## RaSnF6 (R-3), at 3 GPa
r2SCAN results
volume: 15 Å^3/atom

## cubic ZnBe3Se4 (#215), P = 12 GPa
r2SCAN results
volume: 16 Å^3/atom